First-principles data

LDA run on AlVO4 (F-43m) finished: formation energy per atom = -2.8 eV per atom
WC run on rhombohedral HgGeF₆ (R3̄m), fixed HgHfF₆ cell finished: calculated minimum vertical band gap = 1.929 eV
HSE run on tetragonal NiAuIn₄ (P4/mmm) finished: near-Fermi-level density of states (DOS, window half-width ≈ 0.2 eV) = 0.303 states/eV per atom, G_Hill = 35.34 GPa, VRH Young's modulus = 92.60 GPa, C11 = 125.2 GPa, C12 = 57.39 GPa, C13 = 61.92 GPa
r²SCAN run on Ge11Si5 (P3m1) finished: formation energy per atom = 0.0 eV per atom
r²SCAN run on rhombohedral Mg₃N₂ (R3̄c), -0.5% [0001] uniaxial strain (remark: without LO-TO splitting) finished: highest Γ-point phonon frequency = 573 1/cm
GGA-PBEsol run on hexagonal TaMo₂C₃ (P6̄m2) finished: mean atomic volume = 11 A^3/atom
HSE06+D3(BJ) run on orthorhombic HRhSe₂ (Pmn2₁), fixed HRhS₂ cell finished: calculated energy band gap = 0.4 eV
CAM-B3LYP run on Ag2AlF5 (Immm) finished: calculated energy band gap = 6.8 eV
LDA run on hexagonal Sc₂WB₆ (P6/mmm) finished: near-Fermi-level density of states (DOS, window half-width ≈ 0.2 eV) = 0.109 states/eV per atom
HISS+SOC run on tetragonal PtAgCu (I4mm), fixed AuAgCu cell finished: near-Fermi-level density of states (DOS, window half-width ≈ 0.2 eV) = 0.283 states/eV per atom, average band velocity magnitude at E_F = 10.80 10⁵ m/s
MACE-MPA-0+D3(BJ) (machine-learned potential) run on monoclinic CaN₂Cl₂ (C2/m), +0.8% equibiaxial strain in (001) (remark: without LO-TO splitting) finished: highest Γ-point phonon frequency = 2393 1/cm
GGA-PBEsol run on tetragonal MgLaRhGe₂ (I4̄m2) finished: formation energy per atom = -0.7 eV per atom